Relaxed structures from a DFT study of the aqueous cleavage of the Si-N bond of Si(OH)3-NHBH2 (a cluster model of SiBN) by water (helped by H3PO4); 3 further explicit waters

They can include metastable forms and fragments. Learned potentials proposed many of the starting structures.

The reactants' complex (1 B, 17 H, 1 N, 11 O, 1 P and 1 Si atoms, singlet), relaxed in B3LYP-D4 in a continuum of water:
32
pbc="F F F"
B 1.922 -2.338 -3.077
N 1.182 -2.74 -1.954
Si 0.226 -1.749 -0.911
O -0.696 -2.779 -0.051
O -0.607 -0.684 -1.822
O 1.134 -0.889 0.178
O 2.76 0.96 -0.917
O -2.349 2.16 1.536
P -0.95 1.886 0.902
O -0.942 1.648 -0.569
O -0.153 3.154 1.349
O -0.374 0.637 1.695
O 2.266 3.285 0.498
O -2.183 -1.561 1.894
O -4.059 0.285 1.095
H 2.585 -3.146 -3.683
H 1.891 -1.182 -3.429
H 1.257 -3.722 -1.683
H -1.266 -2.412 0.671
H -0.779 0.201 -1.4
H 1.783 -0.24 -0.209
H 2.5 1.077 -1.846
H 3.697 0.708 -0.95
H -3.062 1.444 1.362
H 0.268 0.064 1.167
H 0.817 3.204 1.016
H 2.482 2.461 -0.002
H 2.898 3.31 1.234
H -2.306 -2.048 2.724
H -1.569 -0.827 2.104
H -3.539 -0.496 1.402
H -4.836 0.327 1.673
